First-principles data

- a-In–Ga–Zn–O with cation ratio In:Ga:Zn = 3:2:1, In atom (bonded to 6 O; 2.56 Å from the defect) at interstitial H (charge -1; as a hydroxyl; nearest metals Ga at 2.3 Å, In at 2.3 Å, In at 2.6 Å, In at 2.9 Å and Ga at 2.9 Å): DFT (r2SCAN) (remark: such values missed their lab check, which had only other elements; a learned potential made the glass; it may ionize in a larger cell; metals trap two of the electrons, and in HSE06 such forms are almost never as stable as charge +1; the sign means little, as η is near 1) quadrupole coupling C_Q of ¹¹⁵In -215 MHz, field-gradient asymmetry η 0.95
- a-In–Ga–Zn–O with cation ratio In:Ga:Zn = 1:2:1, In atom (bonded to 5 O; 2.73 Å from the defect) at an O vacancy holding two H (charge +2; as one H on metal and a hydroxyl; the missing O was bonded to 2 In, 1 Ga and 1 Zn; nearest metals Zn at 2.0 Å, In at 2.2 Å, In at 2.3 Å, Ga at 2.5 Å and In at 3.4 Å): DFT (r2SCAN) (remark: such values missed their lab check, which had only other elements; a learned potential made the glass) quadrupole coupling C_Q of ¹¹⁵In 92 MHz, field-gradient asymmetry η 0.81
- amorphous In-Ga-Zn oxide (In:Ga:Zn = 3:1:1), In atom (bonded to 5 O; 3.10 Å from the defect) at an O vacancy (charge +2; the missing O was bonded to 2 In, 1 Ga and 1 Zn; nearest metals Zn at 2.3 Å, In at 2.5 Å, In at 2.7 Å, Ga at 2.9 Å and In at 3.1 Å): LAK on r2SCAN geometries (remark: such values missed their lab check, which had only other elements; a learned potential made the glass) quadrupole coupling C_Q of ¹¹⁵In 236 MHz
- amorphous In-Ga-O with In:Ga = 3:1, In atom (bonded to 7 O; to 6 O without the defect; 3.57 Å from the defect) at an O vacancy with one H 2.3 Å away (charge -1; as H on metal; the missing O was bonded to 3 In; the metals nearest to the vacant site are In at 1.3 Å, In at 2.0 Å, In at 2.5 Å, In at 3.7 Å and In at 3.8 Å): LAK on r2SCAN geometries (remark: such values missed their lab check, which had only other elements; a learned potential made the glass; the structure isn't a minimum in HSE06; it may ionize in a larger cell; metals trap two of the electrons, and in HSE06 such forms are almost never as stable as charge +1) quadrupole coupling C_Q of ¹¹⁵In 133 MHz
- In2O3 (amorphous), In atom (bonded to 5 O and 1 H; to 6 O without the defect; 2.04 Å from the defect) at an O vacancy holding two H (charge 0; as two H on metals; the missing O was bonded to 4 In; nearest metals In at 2.1 Å, In at 2.2 Å, In at 2.4 Å, In at 2.9 Å and In at 3.9 Å): DFT (r2SCAN) (remark: such values missed their lab check, which had only other elements; a learned potential made the glass) quadrupole coupling C_Q of ¹¹⁵In -214 MHz, field-gradient asymmetry η 0.55
- amorphous In-Zn-O with In:Zn = 2:1, In atom (bonded to 5 O at 2.07 to 2.23 Å), defect-free, melt-quenched sample 6: HSE06 on r2SCAN geometries (remark: such values missed their lab check, which had only other elements; a learned potential made the glass) quadrupole coupling C_Q of ¹¹⁵In -217 MHz
- amorphous In-Ga-Zn oxide (In:Ga:Zn = 5:1:6), In atom (bonded to 5 O; 2.30 Å from the defect) at an O vacancy holding one H (charge +1; as H on metal; the missing O was bonded to 1 In and 2 Zn; nearest metals Zn at 1.9 Å, Zn at 2.0 Å, In at 2.3 Å, Zn at 2.8 Å and Zn at 3.1 Å): LAK on r2SCAN geometries (remark: such values missed their lab check, which had only other elements; a learned potential made the glass; includes a lasting rearrangement of the glass) quadrupole coupling C_Q of ¹¹⁵In 294 MHz
- amorphous In-Zn-O with In:Zn = 5:1, In atom (bonded to 5 O; to 4 O without the defect; 2.58 Å from the defect) at interstitial H (charge -1; as a hydroxyl; nearest metals Zn at 2.5 Å, In at 2.6 Å, In at 2.9 Å, In at 2.9 Å and In at 3.0 Å): DFT (r2SCAN) (remark: such values missed their lab check, which had only other elements; a learned potential made the glass; it may ionize in a larger cell; metals trap two of the electrons, and in HSE06 such forms are almost never as stable as charge +1) quadrupole coupling C_Q of ¹¹⁵In 81 MHz, field-gradient asymmetry η 0.60